First-principles data

crystal & space group & method & remark & heat of formation [eV/atom] \\
\hline
Zn₄TaPN₆ & No. 8 & WC & doubtful: it includes the strain energy of another functional's geometry & -0.50 \\